DFT results

With DFT-r2SCAN, we obtain for orthorhombic ZnRh<sub>2</sub>Y<sub>2</sub> (Immm) a wavelength of the reflectance dip of 480 nm and a dip reflectance of 44 %.
With DFT-r2SCAN, we obtain for NbAu3Zn2 (P4/mmm) a wavelength of the reflectance dip of 510 nm and a dip reflectance of 51 %.
Calculations on rhombohedral LiO<sub>8</sub> (R-3m) with DFT-r2SCAN yield a wavelength of the reflectance dip of 650 nm and a dip reflectance of 3 %.
With DFT-r2SCAN, we obtain for TaCo2Cu (P4/mmm) a wavelength of the reflectance dip of 520 nm and a dip reflectance of 60 %.